| formula | space group | case | method | remark | result |
|---|---|---|---|---|---|
| PtYLiGe2 | I-4m2 | - | r2SCAN meta-GGA | - | electric field gradient Vzz at Pt -4.83 ×10²¹ V/m²; quadrupole asymmetry parameter for platinum 0.00 |
| beta-V2O5 | P21/m | S on O's site, site 2e at 0.68 0.25 0.0 | r2SCAN+rVV10 with HSE06 band edges | - | (2+/0) CTL above the VBM 2.26 eV; (2+/0) CTL below the CBM 0.63 eV |
| PtPdCoV | I-4m2 | - | r2SCAN + spin-orbit coupling | - | local orbital moment on Pd for spin quantisation along the a axis 0.008 μB; local orbital moment on Pt for spin quantisation along the a axis 0.040 μB |
| Al0.5N0.5 glass | - | point defect Cl_i | HSE06 hybrid DFT | this method missed its lab check in oxides; a learned potential made the glass; only 2 of 6 sites gave a value | standard deviation over sites of the vertical charge transition level above the VBM, charge 0 to +1 0.13 eV |
| olivine-type Mg2GeSe4 | - | point defect Mn_Mg, 4a position (0, 0, 0), optimal growth conditions for forming this defect | r2SCAN with HSE06 band edges | - | E_form at the VBM (q = +2) -0.77 eV; E_form at the VBM (q = +1) -0.62 eV; E_form at the VBM (q = 0) 0.06 eV |
| RhAgF6 | P-1 | Ag(3d) photoemission peak, reference: silver, in space group 225 | r2SCAN meta-GGA | - | BE relative to the VBM 364.95 eV; XPS binding energy shift -3.35 eV; core-level shift in the initial-state approximation -2.03 eV; core-level shift due to final-state effects -1.32 eV |
| tetragonal Ta2Ni(101)/cubic CsPbF3(100) stack | - | - | r2SCAN+rVV10 with HSE06 band edges | this method failed a lab check: a barrier's change between two metals on one substrate | ΦBn 1.93 eV |
| ScAu3O6 | P-1 | point defect Au_i, Δμ from equilibrium with the host's decomposition products | r2SCAN with HSE06 band edges | further charges may be stable | E_form at the VBM (q = +3) 1.07 eV |
| Co3K6Cl14 | P1 | - | r2SCAN+U+rVV10 | - | average volume of potassium atoms by Bader partitioning 20.7 Å3; average volume of cobalt atoms by Bader partitioning 11.1 Å3; average volume of chlorine atoms by Bader partitioning 33.0 Å3 |
| EuKPS4 | Pnma | - | r2SCAN+U | - | Curie temperature TC 1.3 K; mean-field critical temperature 3.3 K; Curie–Weiss θ 3.3 K; bandwidth of the spin-wave dispersion 0.44 meV; quadratic spin-wave dispersion coefficient 0.32 meV Å²; Aex 0.01 pJ/m |
| InTi2C | P63/mmc | electrons in the conduction band | HSE06 + spin-orbit coupling | - | Seebeck coefficient at 300 K and a carrier concentration of 1e+18 cm⁻³ 8 μV/K; Seebeck coefficient at 300 K and a carrier concentration of 1e+19 cm⁻³ 8 μV/K; Seebeck coefficient at 300 K and a carrier concentration of 1e+20 cm⁻³ 8 μV/K |
| MgAu2Ge | P21/m | - | r2SCAN meta-GGA | - | electric field gradient Vzz at Au 17.1 ×10²¹ V/m²; quadrupole asymmetry parameter for gold 0.35 |
| ZnCo2Fe | P4/mmm | - | r2SCAN + spin-orbit coupling | - | anisotropy constant K -1.14 MJ/m³; E_MCA -0.11 meV per magnetic atom |
| Ba2MgRhO6 | Fm-3m | - | r2SCAN + spin-orbit coupling | - | orbital moment of Rh for c-axis magnetisation 0.011 μB; local orbital moment on Rh for spin quantisation along the a axis 0.012 μB; local orbital moment on O for spin quantisation along the a axis 0.006 μB |
| SrYCuTe3 | Cmcm | - | r2SCAN + spin-orbit coupling | The undoped crystal's own electrons and holes change the coefficient by 10 μV/K or more up to 10¹⁹ per cm³ at 900 K, and the second set's often at heavier doping and lower temperature too. Those values hang on the gap, and on giving electrons and holes the same relaxation time. r2SCAN usually makes a gap too narrow. HSE06 gives these bands a gap of 0.97 eV | Sa (undoped, 300 K) -92 μV/K; undoped b-axis Seebeck coefficient at 300 K -85 μV/K |
| Al2ZnAuCa | I4mm | - | r2SCAN meta-GGA | - | electric field gradient Vzz at Au -7.55 ×10²¹ V/m²; quadrupole asymmetry parameter for gold 0.00 |
| La3CuSiSe7 | P63 | electrons | r2SCAN + spin-orbit coupling | - | Seebeck coefficient at 600 K and a carrier concentration of 1e+21 cm⁻³ -39 μV/K |
| CaMnSnO4 | Imma | - | r2SCAN + spin-orbit coupling | - | orbital moment of Mn for c-axis magnetisation 0.002 μB; local orbital moment on Mn for spin quantisation along the a axis 0.001 μB |
| Sr5Au2Zn | I4/mcm | - | r2SCAN meta-GGA | - | electric field gradient Vzz at Au -10.1 ×10²¹ V/m²; quadrupole asymmetry parameter for gold 0.04; Au quadrupolar coupling constant CQ (absolute value) 134 MHz; highest Au NQR frequency 66.9 MHz; electric field gradient Vzz at Zn -0.40 ×10²¹ V/m²; Zn quadrupolar coupling constant CQ (absolute value) 1.19 MHz |
| AuIn5Se8 | C2 | - | r2SCAN+rVV10 | - | electric field gradient Vzz at Au 5.05 ×10²¹ V/m²; quadrupole asymmetry parameter for gold 0.41; Au quadrupolar coupling constant CQ (absolute value) 66.8 MHz; highest Au NQR frequency 34.3 MHz |
| CaZrO3 | Cmcm | holes | HSE06 + spin-orbit coupling | - | Seebeck coefficient at 600 K and a carrier concentration of 1e+18 cm⁻³ 829 μV/K; Seebeck coefficient at 600 K and a carrier concentration of 1e+19 cm⁻³ 631 μV/K; Seebeck coefficient at 600 K and a carrier concentration of 1e+20 cm⁻³ 434 μV/K; Seebeck coefficient at 600 K and a carrier concentration of 1e+21 cm⁻³ 246 μV/K |
| BiRb3F7 | Cm | - | r2SCAN meta-GGA | - | conduction-band effective mass at 6° from the a axis 8.2 m₀; electron mass 6° off the ab-plane normal 24 m₀ |
| RuBaO4F | P-1 | - | r2SCAN meta-GGA | - | 2p-projected electron count per F site in the occupied bands 5.8; occupied F 2p band centre relative to the VBM -3.16 eV |
| Sc6MnSn2 | P-62m | - | r2SCAN + spin-orbit coupling | - | anisotropy constant K -0.025 MJ/m³; E_MCA -0.032 meV per magnetic atom |
| Bi3Ba10Sb3 | P-62m | - | r2SCAN+rVV10 | - | density-of-states mass of conduction electrons 1.1 m₀; effective density of states for electrons at T = 300 K 2.8e+19 cm^-3; spacing of the two lowest conduction bands in the spin channel of the CBM 0.00 eV; mh 2.7 m₀; hole DOS effective mass 4.8 m₀; valence-band effective DOS at 300 K 2.6e+20 cm^-3 |
| Bi2SrO6 | P-31m | positive charge carriers (holes) | HSE06 + spin-orbit coupling | The holes are so heavy that they may hop rather than move in bands, which the calculation assumes | Seebeck coefficient at 600 K and a carrier concentration of 1e+18 cm⁻³ 891 μV/K; Seebeck coefficient at 600 K and a carrier concentration of 1e+19 cm⁻³ 692 μV/K; Seebeck coefficient at 600 K and a carrier concentration of 1e+20 cm⁻³ 494 μV/K; Seebeck coefficient at 600 K and a carrier concentration of 1e+21 cm⁻³ 296 μV/K |
| Rh6MnCr5 | Cmmm | - | r2SCAN meta-GGA | - | energy above the ground-state hull 1 meV atom⁻¹ |
| MoO3/Bi2Te3 van der Waals heterostructure | - | - | r2SCAN+rVV10 | unreliable, as it has next to no gap | interlayer separation 2.948 Å |
| In3AuPd4 | P4/mmm | 197Au Mössbauer spectrum | r2SCAN meta-GGA | - | quadrupole splitting ΔEQ of Au -0.44 mm/s; electric field gradient Vzz at Au -4.11 ×10²¹ V/m²; quadrupole asymmetry parameter for gold 0.00 |
| Cr9Ti4 | R-3m | - | r2SCAN + spin-orbit coupling | - | anisotropy constant K 0.025 MJ/m³; E_MCA 0.0090 meV per magnetic atom |
| hexagonal Ti2InN(0001)/trigonal SrMg2Bi2(0001) stack | - | - | r2SCAN+rVV10 with HSE06 band edges | this method failed a lab check: a barrier's change between two metals on one substrate | ΦBp 0.60 eV |
| beta-Ga2O3 | C2/m | Sn on Ga's site next to a vacancy of O | HSE06 hybrid DFT | Sn_Ga–v_O(+3) is lower with its parts further apart; Sn_Ga–v_O(+2) is lower with its parts further apart | metastable (3+/2+) CTL above the VBM 2.58 eV; metastable (3+/2+) CTL below the CBM 1.62 eV |